Computed values

r²SCAN gives Pd3CuZn2 (Cmmm, no. 65) an interband ε2 (3 eV) of 9.6 and an interband ε2 (5 eV) of 5.9.
r²SCAN gives Y3Ni4In4 (Immm, no. 71) an interband ε2 (0.5 eV) of 95, an interband ε2 (0.75 eV) of 52, an interband ε2 (1 eV) of 31, an interband ε2 (1.25 eV) of 23, an interband ε2 (1.5 eV) of 21 and an interband ε2 (2 eV) of 17.
r²SCAN predicts that SrMgAg (P-62m) has an interband ε2 (0.5 eV) of 88, an interband ε2 (0.75 eV) of 46, an interband ε2 (1 eV) of 26, an interband ε2 (1.25 eV) of 20, an interband ε2 (1.5 eV) of 14 and an interband ε2 (2 eV) of 7.3.
r2SCAN+rVV10 predicts that Y2BiSe (R-3m, no. 166) has an interband ε2 (0.5 eV) of 15, an interband ε2 (0.75 eV) of 7.2, an interband ε2 (1 eV) of 11, an interband ε2 (1.25 eV) of 7.6, an interband ε2 (1.5 eV) of 6.8 and an interband ε2 (2 eV) of 6.7.
r²SCAN gives RhIrO4 (I4_1md, no. 109) an interband ε2 (0.5 eV) of 26, an interband ε2 (0.75 eV) of 11, an interband ε2 (1 eV) of 9.3, an interband ε2 (1.25 eV) of 6.7, an interband ε2 (1.5 eV) of 6.1 and an interband ε2 (2 eV) of 3.9.
r²SCAN gives Sr3Al2Ge4 (C2/m, no. 12) an interband ε2 (3 eV) of 12 and an interband ε2 (5 eV) of 6.6.
r2SCAN+rVV10 gives Zr2SiAsTe2 (P-4m2, no. 115) an interband ε2 (3 eV) of 15 and an interband ε2 (5 eV) of 12.
r²SCAN predicts that Nb2W4Si5 (Ibam) has an interband ε2 (0.5 eV) of 110, an interband ε2 (0.75 eV) of 65, an interband ε2 (1 eV) of 40, an interband ε2 (1.25 eV) of 27, an interband ε2 (1.5 eV) of 21 and an interband ε2 (2 eV) of 20.
r²SCAN predicts that Ni5RuGa6 (Cmmm, no. 65) has an interband ε2 (0.5 eV) of 92, an interband ε2 (0.75 eV) of 40, an interband ε2 (1 eV) of 21, an interband ε2 (1.25 eV) of 13, an interband ε2 (1.5 eV) of 12 and an interband ε2 (2 eV) of 12.
r²SCAN gives Ba2Ag5Ga5 (Amm2, no. 38) an interband ε2 (3 eV) of 13 and an interband ε2 (5 eV) of 4.5.
r2SCAN+rVV10 gives Ba2PdSb2 (C2/m, no. 12) an interband ε2 (3 eV) of 7.9 and an interband ε2 (5 eV) of 6.5.
r²SCAN predicts that ScTiCu4ZnAl (P4/mmm) has an interband ε2 (3 eV) of 11 and an interband ε2 (5 eV) of 13.
r²SCAN predicts that Ca2Au9Bi (R-3m, no. 166) has an interband ε2 (3 eV) of 9.5 and an interband ε2 (5 eV) of 5.5.
r2SCAN+rVV10 gives BaSn4Sb2 (R-3m, no. 166) an interband ε2 (0.5 eV) of 63, an interband ε2 (0.75 eV) of 35, an interband ε2 (1 eV) of 27, an interband ε2 (1.25 eV) of 26, an interband ε2 (1.5 eV) of 40 and an interband ε2 (2 eV) of 30.
r²SCAN gives AgGa3Al (P63mc) an interband ε2 (3 eV) of 6.0 and an interband ε2 (5 eV) of 1.6.
r²SCAN gives Ca2PdAg3 (Cm, no. 8) an interband ε2 (3 eV) of 6.1 and an interband ε2 (5 eV) of 3.5.
r2SCAN+rVV10 predicts that Ba2SrGeO (P4/mmm, no. 123) has an interband ε2 (3 eV) of 9.5 and an interband ε2 (5 eV) of 5.4.
r²SCAN predicts that Y2RhCu (P4/mmm, no. 123) has an interband ε2 (0.5 eV) of 32, an interband ε2 (0.75 eV) of 22, an interband ε2 (1 eV) of 16, an interband ε2 (1.25 eV) of 17, an interband ε2 (1.5 eV) of 15 and an interband ε2 (2 eV) of 9.5.
r²SCAN predicts that SrAgGa2 (R-3m, no. 166) has an interband ε2 (3 eV) of 9.4 and an interband ε2 (5 eV) of 4.9.
r²SCAN gives Sc2NiIr (Fm-3m, no. 225) an interband ε2 (3 eV) of 8.0 and an interband ε2 (5 eV) of 13.
r²SCAN gives TiVPt2 (P4/mmm, no. 123) an interband ε2 (3 eV) of 20 and an interband ε2 (5 eV) of 11.
r²SCAN gives Sr2PdPtAl4 (Amm2, no. 38) an interband ε2 (0.5 eV) of 54, an interband ε2 (0.75 eV) of 49, an interband ε2 (1 eV) of 25, an interband ε2 (1.25 eV) of 19, an interband ε2 (1.5 eV) of 15 and an interband ε2 (2 eV) of 9.2.
r²SCAN gives Zr2Zn (I4/mmm, no. 139) an interband ε2 (0.5 eV) of 21, an interband ε2 (0.75 eV) of 35, an interband ε2 (1 eV) of 30, an interband ε2 (1.25 eV) of 28, an interband ε2 (1.5 eV) of 27 and an interband ε2 (2 eV) of 22.
r²SCAN predicts that ScHf3N2 (P-3m1, no. 164) has an interband ε2 (0.5 eV) of 24, an interband ε2 (0.75 eV) of 21, an interband ε2 (1 eV) of 18, an interband ε2 (1.25 eV) of 18, an interband ε2 (1.5 eV) of 9.1 and an interband ε2 (2 eV) of 14.
r²SCAN gives NbNiCuZn (P4mm, no. 99) an interband ε2 (0.5 eV) of 71, an interband ε2 (0.75 eV) of 60, an interband ε2 (1 eV) of 36, an interband ε2 (1.25 eV) of 26, an interband ε2 (1.5 eV) of 20 and an interband ε2 (2 eV) of 13.
r²SCAN gives La3Al5 (Cmcm, no. 63) an interband ε2 (3 eV) of 12 and an interband ε2 (5 eV) of 9.8.
r²SCAN predicts that PdCuAu (Cmcm) has an interband ε2 (3 eV) of 9.8 and an interband ε2 (5 eV) of 5.1.
r²SCAN predicts that Ca2Ni4GaSn3 (P-4m2, no. 115) has an interband ε2 (0.5 eV) of 81, an interband ε2 (0.75 eV) of 40, an interband ε2 (1 eV) of 25, an interband ε2 (1.25 eV) of 17, an interband ε2 (1.5 eV) of 14 and an interband ε2 (2 eV) of 11.
r²SCAN predicts that YSc2PtGa3Ge2 (Amm2, no. 38) has an interband ε2 (0.5 eV) of 54, an interband ε2 (0.75 eV) of 19, an interband ε2 (1 eV) of 18, an interband ε2 (1.25 eV) of 21, an interband ε2 (1.5 eV) of 21 and an interband ε2 (2 eV) of 21.
r²SCAN gives Y2Zn3Ga2 (C2/m) an interband ε2 (0.5 eV) of 51, an interband ε2 (0.75 eV) of 33, an interband ε2 (1 eV) of 26, an interband ε2 (1.25 eV) of 24, an interband ε2 (1.5 eV) of 24 and an interband ε2 (2 eV) of 20.
r²SCAN gives Mn (elemental manganese) (I4/mmm, no. 139) an interband ε2 (0.5 eV) of 9.5, an interband ε2 (0.75 eV) of 4.7, an interband ε2 (1 eV) of 2.9, an interband ε2 (1.25 eV) of 4.4, an interband ε2 (1.5 eV) of 5.1 and an interband ε2 (2 eV) of 8.1.
r2SCAN+rVV10 predicts that BaCuBi2 (Cmcm, no. 63) has an interband ε2 (0.5 eV) of 30, an interband ε2 (0.75 eV) of 14, an interband ε2 (1 eV) of 13, an interband ε2 (1.25 eV) of 13, an interband ε2 (1.5 eV) of 11 and an interband ε2 (2 eV) of 11.